Q: What does PET-OMat-S (machine-learned potential) give for Mn2CoPdNi12 in I4/mmm?
A: The min. optical phonon freq. at Γ (imag. as negative) is 124.5 1/cm.